First-principles data

CsCl-type MgPd [Pm-3m, No. 221] by PBEsol (remark: without LO-TO splitting) -> top zone-centre optical mode 247 cm-1
Ti3VSi2Ge2 [Pmmm, No. 47], under 12 GPa pressure by PET-OMAD-S (machine-learned potential) (remark: without LO-TO splitting) -> top zone-centre optical mode 394 cm-1
VSSe, sheet, -0.5% biaxial strain in its plane by PBE (remark: without LO-TO splitting) -> top zone-centre optical mode 408 cm-1
Ca2ZrSnO6 [Pmm2] by SevenNet-l3i5 (machine-learned potential) (remark: without LO-TO splitting) -> top zone-centre optical mode 742 cm-1
ordered Mg0.5Zn0.5Se [P63mc, No. 186], +3.6% biaxial strain parallel to (0001) by PET-OMat-S+D3(BJ) (machine-learned potential) (remark: without LO-TO splitting) -> top zone-centre optical mode 311 cm-1
LaYSc2O6 [P4/mmm] by SevenNet-0 (machine-learned potential) (remark: without LO-TO splitting) -> top zone-centre optical mode 793 cm-1
2H-Au, sheared by +5.4% between the [1-100] and [0001] axes by MACE-MPA-0 (machine-learned potential) (remark: without LO-TO splitting) -> top zone-centre optical mode 133 cm-1
In2GaAlO6 [P-6m2, No. 187], +1% biaxial strain parallel to (0001) by MACE-MPA-0 (machine-learned potential) (remark: without LO-TO splitting) -> top zone-centre optical mode 692 cm-1
Ru3HgC [Pm-3m], on the lattice of Fe3HgC by PBE (remark: without LO-TO splitting) -> top zone-centre optical mode 630 cm-1
rock-salt BaTe, -1.2% strain applied along the [001] axis by PBE (remark: without LO-TO splitting) -> top zone-centre optical mode 98 cm-1
AuAlGa [F-43m, No. 216] by LDA (remark: without LO-TO splitting) -> top zone-centre optical mode 239 cm-1
GaIn4P4As [R3m, No. 160] by PBEsol (remark: without LO-TO splitting) -> top zone-centre optical mode 352 cm-1